Computed values

Calculations on the v_N–Mg_Si pair in beta-Si3N4 (No. 176) (charge -2, spin 1/2, on the N site with 3 Si at a mean 1.73 Å, about Cs symmetry, nucleus: N with 2 Si at 1.66 Å and 1 Mg at 2.00 Å, 3.05 Å from the atom with the most spin) with HSE06 hybrid DFT (remark: the sign means little, as η is near 1) yield a ¹⁴N nuclear quadrupole coupling constant of -1.56 MHz and an asymmetry parameter η of 0.97. With r2SCAN on HSE06 geometries, we obtain for the H_i–v_Ga pair in wurtzite GaN (charge -1, spin 1/2, about C1 symmetry, nucleus: N with 3 Ga at 1.93 to 1.94 Å, with the most spin) a ¹⁴N nuclear quadrupole coupling constant of 3.63 MHz and a net spin within the atom's Voronoi cell of 0.770 electrons. Calculations on the H_i–F_O pair in sinoite (Si2N2O) (charge -1, spin 1/2, about Cs symmetry, nucleus: N with 3 Si at 1.71 to 1.79 Å, 1.79 Å from the atom with the most spin, mean of 2 alike) with r2SCAN on HSE06 geometries (remark: this charge is never the stable one) yield a ¹⁴N nuclear quadrupole coupling constant of -2.28 MHz and a net spin within the atom's Voronoi cell of 0.040 electrons. Calculations on the H_i–v_N pair in wurtzite AlN (No. 186) (charge -1, spin 1/2, about C1 symmetry, nucleus: N with 4 Al at 1.87 to 1.90 Å, 1.9 Å from the atom with the most spin) with r2SCAN on HSE06 geometries yield a ¹⁴N nuclear quadrupole coupling constant of -0.13 MHz and a net spin within the atom's Voronoi cell of 0.060 electrons.